amorphous indium gallium oxide with an atomic In:Ga ratio of 1:1, O atom (bonded to 2 In and 1 Ga at 1.93 to 2.13 Å), sample 3, generated by quenching, no defect introduced
functional: HSE06 on r2SCAN geometries
remark: such values missed their lab check; a learned potential made the glass
¹⁷O QCC (C_Q): 5.89 MHz

InGaZnO4 in the amorphous state, O atom (bonded to 2 In, 1 Ga and 1 Zn; 3.40 Å from the defect) at an O vacancy (charge +2; the missing O was bonded to 2 Ga and 1 Zn; nearest metals Ga at 2.3 Å, Zn at 2.6 Å, Ga at 3.0 Å, Ga at 3.4 Å and Zn at 3.4 Å)
functional: LAK on r2SCAN geometries
remark: such values missed their lab check; a learned potential made the glass
¹⁷O QCC (C_Q): -3.29 MHz

a-InGaZnO (In:Ga:Zn = 4:1:1), O atom (bonded to 2 In, 1 Ga and 1 Zn; 2.53 Å from the defect) at an O vacancy holding one H (charge +1; as H on metal; the missing O was bonded to 3 In and 1 Ga; nearest metals In at 2.2 Å, In at 2.2 Å, In at 2.3 Å, Ga at 2.4 Å and In at 3.1 Å)
functional: HSE06 on r2SCAN geometries
remark: such values missed their lab check; a learned potential made the glass
¹⁷O QCC (C_Q): 4.79 MHz

a-InGaZnO (In:Ga:Zn = 1:3:6), O atom (bonded to 1 In, 1 Ga and 2 Zn; 3.53 Å from the defect) at interstitial H (charge -1; as H on metal; nearest metals Zn at 1.6 Å, Zn at 1.7 Å, Ga at 2.3 Å, Zn at 2.8 Å and In at 3.1 Å)
functional: HSE06 on r2SCAN geometries
remark: such values missed their lab check; a learned potential made the glass; usually not the lowest form at this charge; the sign means little, as η is near 1
¹⁷O QCC (C_Q): 2.91 MHz

Ga2O3 in the amorphous state, O atom (bonded to 3 Ga at 1.83 to 1.88 Å), sample 4, generated by quenching, no defect introduced
functional: LAK on r2SCAN geometries
remark: such values missed their lab check; a learned potential made the glass
¹⁷O QCC (C_Q): 5.88 MHz

a-InGaZnO (In:Ga:Zn = 1:3:2), O atom (bonded to 2 Ga and 1 Zn; 3.23 Å from the defect) at interstitial H (charge -1; as a hydroxyl; nearest metals Zn at 2.4 Å, Zn at 2.5 Å, Ga at 2.5 Å, Zn at 2.8 Å and In at 3.1 Å)
functional: LAK on r2SCAN geometries
remark: such values missed their lab check; a learned potential made the glass; metals trap two of the electrons, and in HSE06 such forms are almost never as stable as charge +1; includes a lasting rearrangement of the glass
¹⁷O QCC (C_Q): -4.00 MHz

a-InGaZnO (In:Ga:Zn = 1:1:4), O atom (bonded to 2 In and 2 Zn; 3.08 Å from the defect) at interstitial H (charge -1; as H on metal; nearest metals Zn at 1.6 Å, Zn at 2.0 Å, Zn at 2.5 Å, Zn at 2.7 Å and Zn at 3.1 Å)
functional: HSE06 on r2SCAN geometries
remark: such values missed their lab check; a learned potential made the glass; usually not the lowest form at this charge
¹⁷O QCC (C_Q): -3.46 MHz

amorphous In-Ga-Zn oxide (In:Ga:Zn = 2:2:1), O atom (bonded to 2 Ga and 1 Zn at 1.83 to 1.93 Å), defect-free, quenched sample 3
functional: r2SCAN with semicore states
remark: such values missed their lab check; a learned potential made the glass
¹⁷O QCC (C_Q): 4.93 MHz

a-InGaZnO (In:Ga:Zn = 5:1:3), O atom (bonded to 2 In, 1 Ga and 1 Zn at 2.02 to 2.40 Å), sample 4, generated by quenching, no defect introduced
functional: r2SCAN meta-GGA
remark: such values missed their lab check; a learned potential made the glass
¹⁷O QCC (C_Q): 4.65 MHz
electric field gradient asymmetry parameter: 0.42

amorphous In-Ga-Zn oxide (In:Ga:Zn = 1:4:1), O atom (bonded to 3 Ga at 1.83 to 1.97 Å), defect-free, quenched sample 2
functional: r2SCAN meta-GGA
remark: such values missed their lab check; a learned potential made the glass
¹⁷O QCC (C_Q): -4.72 MHz
electric field gradient asymmetry parameter: 0.81

amorphous In-Zn oxide (In:Zn = 1:2), O atom (bonded to 2 In and 1 Zn; to 3 In and 1 Zn without the defect; 3.21 Å from the defect) at an O vacancy (charge +2; the missing O was bonded to 3 In and 1 Zn; nearest metals In at 2.3 Å, Zn at 2.5 Å, In at 2.7 Å, In at 3.2 Å and In at 3.3 Å)
functional: HSE06 on r2SCAN geometries
remark: such values missed their lab check; a learned potential made the glass
¹⁷O QCC (C_Q): 4.57 MHz

amorphous indium zinc oxide with an atomic In:Zn ratio of 5:1, O atom (bonded to 4 In; 2.99 Å from the defect) at interstitial H (charge -1; as a hydroxyl; nearest metals Zn at 2.5 Å, In at 2.6 Å, In at 2.8 Å, In at 2.9 Å and In at 2.9 Å)
functional: HSE06 on r2SCAN geometries
remark: such values missed their lab check; a learned potential made the glass; it may ionize in a larger cell; metals trap two of the electrons, and in HSE06 such forms are almost never as stable as charge +1; includes a lasting rearrangement of the glass
¹⁷O QCC (C_Q): 3.12 MHz

amorphous In-Zn oxide (In:Zn = 2:1), O atom (of a hydroxyl; neighbours Zn at 2.04 Å (which has 4 O), In at 2.21 Å (6 O), In at 2.27 Å (5 O); H at 0.981 Å; 0.98 Å from the defect) at interstitial H (charge +1; as a hydroxyl; nearest metals Zn at 2.4 Å, Zn at 2.5 Å, In at 2.6 Å, In at 2.7 Å and In at 2.9 Å)
functional: r2SCAN meta-GGA
remark: such values missed their lab check; a learned potential made the glass
¹⁷O QCC (C_Q): -5.34 MHz
electric field gradient asymmetry parameter: 0.09

amorphous gallium zinc oxide with an atomic Ga:Zn ratio of 5:1, O atom (bonded to 3 Ga at 1.86 to 2.00 Å), sample 2, generated by quenching, no defect introduced
functional: LAK on r2SCAN geometries
remark: such values missed their lab check; a learned potential made the glass
¹⁷O QCC (C_Q): 3.94 MHz

a-InGaZnO (In:Ga:Zn = 2:1:2), O atom (bonded to 3 In and 1 Ga; 3.12 Å from the defect) at an O vacancy (charge 0; the missing O was bonded to 3 In and 1 Ga; nearest metals Ga at 1.8 Å, In at 2.0 Å, In at 2.4 Å, In at 2.5 Å and Ga at 3.5 Å)
functional: LAK on r2SCAN geometries
remark: such values missed their lab check; a learned potential made the glass
¹⁷O QCC (C_Q): -2.35 MHz

a-InGaZnO (In:Ga:Zn = 3:1:2), O atom (bonded to 3 In and 1 Zn; 3.57 Å from the defect) at interstitial H (charge -1; as a hydroxyl; nearest metals Zn at 2.2 Å, In at 2.4 Å, In at 2.6 Å, In at 2.7 Å and Ga at 3.0 Å)
functional: r2SCAN meta-GGA
remark: such values missed their lab check; a learned potential made the glass; metals trap two of the electrons, and in HSE06 such forms are almost never as stable as charge +1
¹⁷O QCC (C_Q): 2.48 MHz
electric field gradient asymmetry parameter: 0.43